Simulation summary

Crystal & Space group & Method & Remark & Alloy formation enthalpy from the C2/m parent compounds YO2 and LuO2 [meV per atom] \\
\hline
Y3LuO8 & #8 & HSE06 & doubtful: it includes the strain energy of another functional's geometry & 0.558 \\